{"formula": "Be₄Te₃Se", "sg": "Amm2, orthorhombic", "xc": "GFN1-xTB (tight binding)", "energy of mixing from BeSe and BeTe in the P42/mnm structure [meV/atom]": 31.29}